| Compound | Symmetry | Case | Functional | Result | experimental value |
|---|---|---|---|---|---|
| CsIH6 | R-3m | - | HSE06 | average volume per atom 20.2 A^3/atom | - |
| ordered AlSe0.5S0.5 | P2_1/m | - | PET-OMAD-S+D3(BJ) (machine-learned potential) | compression modulus 38 GPa | - |
| CTe2 | Pbcn | at 0.5 GPa | LDA | hole effective mass (harmonic mean over directions) 0.340 m_e | - |
| sodium gold gallium fluoride (Na2AuGaF6) | C2/m | fixed Ag2AuGaF6 cell | PBEsol | mean nearest-neighbour (NN) spacing 2.000 Å; ⟨d⟩ from the Na site to its 4 NNs 2.278 Å | - |
| calcium titanium oxide (Ca3Ti2O7) | Imm2 | - | r2SCAN | formation energy per atom -3.41 eV/atom | Ca3Ti2O7 (Cmc21): formation enthalpy -4004 kJ/mol (298 K) |
| rubidium lithium mercury selenide (RbLiHgSe2) | I-4m2 | - | PBEsol | ρ_calc 5.719 g/cm3; mean nearest-neighbour (NN) spacing 2.865 Å; cell parameter a 4.306 Å; lattice constant c 14.13 Å; ⟨d⟩ from the Hg site to its 4 NNs 2.679 Å | - |
| Mg-Gd-Ag compound Mg2GdAg | I4/mmm | at 1.5 GPa | PBEsol+U | average volume per atom 20.9 A^3/atom | - |
| PSiF7 | P-1 | - | rVV10 | average volume per atom 14.2 A^3/atom | - |